Computed values

4H-SiC, pair made of nitrogen replacing carbon and a silicon vacancy, 4H polytype, charge -1, spin 1, on the hexagonal site of C and the quasi-cubic site of Si, about Cs symmetry, nucleus: Si with 4 C at 1.82 to 1.90 Å, 1.82 Å from the atom with the most spin, mean of 2 alike, the higher in isotropic coupling's size of 2 such
functional: hybrid DFT (HSE06)
∫(ρ↑ − ρ↓) dV over the atom's Voronoi cell: 0.005 electrons
spin-up minus spin-down s occupation in the atom's PAW sphere: -0.003 electrons
p-orbital spin population in the atom's PAW sphere: -0.006 electrons
d-projected spin magnetization within the atom's PAW sphere: 0.009 electrons